r²SCAN gives an O atom (bonded to 1 In and 3 Zn; 3.81 Å from the defect) at an O vacancy (charge +2; the missing O was bonded to 1 Ga and 2 Zn; nearest metals Zn at 1.9 Å, Ga at 2.1 Å, Zn at 2.6 Å, Zn at 2.8 Å and Zn at 3.3 Å) in InGaZnO4 (amorphous) (remark: such values missed their lab check; a learned potential made the glass) a ¹⁷O C_Q of 3.59 MHz and an electric-field-gradient (EFG) asymmetry η of 0.83.